Computed values

PBEsol + Landauer transport predicts that interstitial C at the asymmetric 48.9° grain boundary (1 -4 0)/(-10 -2 7) (Σ51) in bcc Mo (site ranked 77 of 123 from the most stable by a learned potential, 0.81 solute atoms per nm²) (remark: the same calculation in r2SCAN missed its lab check on pure metals' clean boundaries) has an impurity-induced excess boundary resistance (resistance × area) of 0.036 fΩ m², a RA product of 1.02 fΩ m², a 1 − T̄ for electrons incident from the (1 4̄ 0) grain (T̄ = mean transmission probability) of 57.1 %, a 1 − T̄ for electrons incident from the (1̄0 2̄ 7) grain (T̄ = mean transmission probability) of 55.0 % and an area-normalized Landauer conductance of 0.5505 ×10¹⁵ S/m².